formula; symmetry; case; functional; remark; result
hexagonal NbN(10-12)/monoclinic Ga2O3(100) junction, fit 2; -; -; r²SCAN+rVV10; -; "shortest interatomic distance across the interface 1.85 Å; interface dipole 0.0103 eV"
IrHf6Sb2; P-62m, hexagonal; partner: Mg(0001); r²SCAN+rVV10; -; "work of adhesion to Mg(0001) (r2SCAN+rVV10) 2.27 J/m²; r2SCAN+rVV10 wetting ratio with Mg(0001) 1.60"
P42/mnm MoO2(100) on I-42d AgInTe2(110); -; -; r²SCAN+rVV10; -; "shortest interatomic distance across the interface 3.24 Å; interface dipole 1.05 eV"
hexagonal Re(0001)/TiSi2(001) [Fddd] junction; -; -; r²SCAN+rVV10; -; "ideal work of separation (W_sep) 5.25 J/m²; shortest interatomic distance across the interface 2.55 Å; work function of Re minus that of TiSi2 1.47 eV"
rhombohedral Sb2Te2Se(0001) with a rhombohedral CdCl2(0001) overlayer; -; -; r²SCAN+rVV10 with HSE06 band edges; -; "valence band offset ΔEv (positive if lower in Sb2Te2Se) -4.08 eV; conduction band offset ΔEc (positive if lower in Sb2Te2Se) 0.572 eV"
orthorhombic CsS(101) with a cubic LiBr(100) overlayer; -; -; r²SCAN+rVV10 with HSE06 band edges; -; "valence band offset ΔEv (positive if lower in CsS) -3.28 eV; conduction band offset ΔEc (positive if lower in CsS) 0.153 eV"
tetragonal ZrO2(101)/cubic C(110) junction, fit 2; -; -; r²SCAN+rVV10; -; shortest interatomic distance across the interface 1.42 Å
HfO2(010) [Pbca] with a cubic MgS(100) overlayer; -; -; r²SCAN+rVV10 with HSE06 band edges; -; "valence band offset ΔEv (positive if lower in HfO2) 1.45 eV; conduction band offset ΔEc (positive if lower in HfO2) -0.720 eV"
AlAs0.8125P0.1875/GaP heterostructure, pseudomorphic on GaP(110); -; -; HSE06 + spin-orbit coupling; -; "conduction band offset ΔEc (positive if lower in AlAs0.8125P0.1875) 0.681 eV; valence band offset ΔEv (positive if lower in GaP) 0.0868 eV; calculated energy gap of AlAs0.8125P0.1875 1.45 eV; calculated energy gap of GaP 2.22 eV"
hexagonal InGaO3(11-20) with a cubic BaZrO3(100) overlayer; -; -; r²SCAN+rVV10 with HSE06 band edges; -; "valence band offset ΔEv (positive if lower in InGaO3) -0.419 eV; conduction band offset ΔEc (positive if lower in InGaO3) 0.963 eV"
SiGe(100)/Ho interface; -; -; r2SCAN meta-GGA; -; interface energy per unit area -2.57 J/m²
single-layer WSSe (Se side down) on a TiTe2 electrode; -; -; r²SCAN+rVV10 with HSE06 band edges; this method failed a lab check: a barrier's change between two contacts, against spectra; "electron Schottky barrier 1.61 eV; hole Schottky barrier 0.318 eV"
2L-CaPSe3; -; -; r²SCAN+rVV10; -; "normal stiffness per unit area 37.6 GPa/nm; shear-mode force constant per unit area 13.8 GPa/nm; vertical distance between the layers' facing surface atoms 3.22 Å"
LuB3; Pbam, orthorhombic; -; r2SCAN meta-GGA; -; atomic volume 11.2 Å3/atom
GaSb/In0.5625Al0.4375As on In0.5625Ga0.4375As(001); -; -; HSE06 + spin-orbit coupling; -; "conduction band offset ΔEc (positive if lower in GaSb) -0.459 eV; valence band offset ΔEv (positive if lower in In0.5625Al0.4375As) 1.09 eV; calculated energy gap of GaSb 0.655 eV; calculated energy gap of In0.5625Al0.4375As 1.29 eV"
Tl on Si(111); -; -; r²SCAN with HSE06 band edges; -; "electron Schottky barrier 0.739 eV; hole Schottky barrier 0.380 eV"